Calculated properties

BEEF-vdW on rev-vdW-DF2 geometries predicts that an ordered monolayer of the alcohol C12H26O (R-OH → RO* + H*, R = dodecyl, H* on a surface anion) on bare Ga2O3(010) in its β phase (2.91 molecules per nm², 2 per cell) (remark: this kind of calculation missed its lab check; such changes were mostly too negative) has a ΔΦ (vacuum level shift, no band bending) of -1.32 eV.
r2SCAN with half a core hole predicts that an O atom (neighbours Ga at 1.81 Å (which has 4 O), In at 2.10 Å (6 O), In at 2.27 Å (5 O); 3.37 Å from the defect) at an O vacancy (charge 0; the missing O was bonded to 4 In; nearest metals In at 1.8 Å, In at 1.9 Å, In at 1.9 Å, In at 3.6 Å and In at 3.7 Å) in amorphous InGaZnO_x (In/Ga/Zn molar ratio 5/1/3) (1 eV broadening, energy scale calibrated to ZnO's measured peak) (remark: not checked against measurements; a learned potential made the glass) has an O K-edge σ_abs at peak 1 of 3 of 0.82 Mb, a σ_peak (O K-edge, 2nd of 3 peaks) of 1.08 Mb and an absolute height of the 3rd of 3 oxygen K-edge absorption peaks of 0.41 Mb.
HSE06 on r2SCAN geometries gives an O atom (bonded to 3 In and 1 Zn at 2.01 to 2.19 Å) in amorphous InZnO_x (In/Zn = 1/2) (defect-free, quenched sample 7) (remark: such values missed their lab check; a learned potential made the glass; the sign means little, as η is near 1) a NQCC C_Q for ¹⁷O of -1.25 MHz.
rev-vdW-DF2 predicts that (CH3)3CNH2 adsorbed on Ru(0001) precovered with 1.3 dmbd per nm² (1.59 nm² cell, dmbd: 2,3-dimethylbutadiene) has a shortest N–Ru bond length between adsorbate and surface of 2.24 Å, a longest C-C bond length in the adsorbate of 1.54 Å and a C–N bond length in the adsorbate of 1.50 Å.
PBE0-D3(BJ) on r2SCAN+rVV10 geometries gives the reaction Si-Si + NH3 → Si-NH2 + H-Si of one molecule with one Si-Si bond in amorphous Si40O70 (SiOₓ, x = 1.75) (at one 2.35 Å bond picked as typical, with the attacked Si bonded to 3 O and 1 Si, and the leaving Si to 3 O and 1 Si at angles of 102°, 103° and 132° to the bond) (remark: the same calculation in r2SCAN+rVV10 missed its lab check on reaction energies; the glass is a bond-switching model; other bonds change too) a ΔEr with respect to the isolated gas molecule and the empty glass host (exothermic if < 0) of 0.06 eV.
transition-state theory on HSE06-D3(BJ)//r2SCAN+rVV10 with a CCSD(T) cluster correction gives the etch step (*O)2SiF2 + Cl(g) → (*O)SiClF2 + *O• (Cl• breaking the Si-O back bond, from the Si side; once the site has reacted with 1 HF) on α-cristobalite SiO2(101) with 4.9 F per nm² (1.63 nm² cell) (remark: this method missed its lab check on barriers; semilocal DFT tends to lower or remove radicals' barriers; without the halogen atom's spin-orbit coupling) a log10 of the rate in s⁻¹ at which a free site reacts over the barrier with the gas at 1 Torr, 25 °C of -28.1, a log10 of the rate in s⁻¹ at which a free site reacts over the barrier with the gas at 1 Torr, 250 °C of -14.1 and a log10 of the rate in s⁻¹ at which a free site reacts over the barrier with the gas at 1 Torr, 600 °C of -6.6.
PBEsol on HSE06 geometries gives a Ga_Al-Zr_Al pair in corundum (Al2O3) (charge 0, spin 1/2, about C1 symmetry, nucleus: Al with 6 O at 1.80 to 2.00 Å, 3.25 Å from the atom with the most spin) (remark: this charge is never the stable one) an e²qQ/h of ²⁷Al of -4.28 MHz and an atomic spin population (Voronoi partitioning) of 0.007 electrons.
optB88-vdW//rev-vdW-DF2 predicts that Ni(acac)2 adsorbed on Al-terminated Ni2Al3(10-11) (acac: acetylacetonate) (remark: the same calculation in rev-vdW-DF2 missed its lab check on binding energies) has an adsorption free energy in the harmonic approximation at 200 °C and 10 Pa of -4.31 eV, an adsorption free energy in the harmonic approximation at 300 °C and 10 Pa of -4.00 eV and an adsorption free energy in the harmonic approximation at 400 °C and 10 Pa of -3.69 eV.
r2SCAN+rVV10//rev-vdW-DF2 gives the reaction Ta(CO)2* → Ta(CO)* + CO* on N-terminated ε-TaN(10-11) (remark: the same calculation in rev-vdW-DF2 missed its lab check) an activation energy from the adsorbed reactant of 0.97 eV.
harmonic transition-state theory on optB88-vdW//rev-vdW-DF2 predicts that the conversion of adsorbed Hf(NH)F3 and adsorbed hydrogen into adsorbed Hf(NH)F2 and adsorbed HF on Hf/N-terminated HfN(100) (remark: the same calculation in rev-vdW-DF2 missed its lab check on barriers; freeing the products takes more than this barrier; a much lower path may exist; no saddle, and the path may rise further; a reactant or product has no intact minimum) has a log10 of the forward rate constant in s⁻¹ at 200 °C, per site at unit coverages of -21.3, a log10 of the forward rate constant in s⁻¹ at 300 °C, per site at unit coverages of -15.2 and a log10 of the forward rate constant in s⁻¹ at 400 °C, per site at unit coverages of -10.9.
HSE06 on r2SCAN geometries predicts that an O atom (bonded to 4 In; 3.50 Å from the defect) at interstitial H (charge -1; as H on metal; nearest metals Ga at 1.6 Å, In at 2.0 Å, In at 3.1 Å, In at 3.3 Å and In at 3.4 Å) in amorphous InGaZnO_x (In/Ga/Zn molar ratio 4/1/1) (remark: such values missed their lab check; a learned potential made the glass; usually not the lowest form at this charge; includes a lasting rearrangement of the glass; the sign means little, as η is near 1) has a NQCC C_Q for ¹⁷O of 2.31 MHz.
HSE06 on r2SCAN geometries gives an O atom (bonded to 3 In and 1 Ga; to 2 In and 1 Ga without the defect; 3.69 Å from the defect) at interstitial H (charge +1; as a hydroxyl; nearest metals In at 2.3 Å, Ga at 2.4 Å, Ga at 2.7 Å, In at 3.0 Å and In at 3.2 Å) in amorphous In-Ga oxide (In:Ga = 2:1) (remark: such values missed their lab check; a learned potential made the glass) a NQCC C_Q for ¹⁷O of 4.50 MHz.
ωB97M-V/SMD//B3LYP-D4 predicts that the first transition state of Si-Ge bond breaking in the wet etching of SiGe by aqueous OH⁻ (cluster model SiH2(GeH3)-GeH3) (4 further explicit waters, etchant at 1 mol/L, associative path; at this point: Si-O forms) has a Si-Ge WBO (bond to leaving group) of 0.98, an IAO-derived charge of the silicon center of 0.37 e, an intrinsic atomic orbital (IAO) charge of the departing germanium of 0.21 e and a Si-O Wiberg bond order (forming bond) of 0.17.
r²SCAN predicts that a Zn atom (bonded to 4 O at 1.94 to 2.10 Å) in amorphous InGaZnO_x (In/Ga/Zn molar ratio 1/3/2) (defect-free, quenched sample 6) (remark: such values missed their lab check; a learned potential made the glass) has a nuclear quadrupole coupling constant C_Q of ⁶⁷Zn of 35.6 MHz and an asymmetry parameter η of the electric field gradient tensor of 0.14.
rev-vdW-DF2//r2SCAN+rVV10 predicts that the removal of one surface atom as TiBr4(g) on initially clean rutile TiO2(110) with 7.8 adsorbed HBr molecules per nm² (1.15 nm² cell) (remark: not checked against measurements; a rebuilt layer, which a real surface needn't reach; an upper bound; sensitive to the slab's thickness) has an E_removal (easiest site found, any ligands from the surface) of 1.86 eV.
r2SCAN-D4//ωB97X-D3(BJ) predicts that the gas-phase dissociative ionization e⁻ + ZrF2(NMe2) → ZrF2 + NMe2⁺ (rearranged) + 2 e⁻ (remark: not checked against measurements; a ground state's spin is unsure) has a 0 K thermochemical limit for the reaction of 9.97 eV.